a defect of charge +2 consisting of holes self-trapped as a peroxide in an amorphous oxide of indium, gallium and zinc in the atomic ratio 1:3:2 (on atoms within a few Å of an O site at the top of the valence band, originally bonded to Ga at 1.84 Å, Ga at 1.86 Å, Zn at 1.97 Å) was studied in DD-PBE0 (remark: a learned potential made the glass; not checked against measurements, and a related check on crystals missed; a single hole may be bound too weakly; one site in one model), where its effective correlation energy U equals -0.42 eV.
Within ωB97M-V//ωB97X-D3(BJ), the gas-phase dissociation PH2(NHtBu)⁺ → PH2⁺ + NHtBu (remark: not checked against measurements) is found to have a dissociation energy at 0 K of 4.87 eV.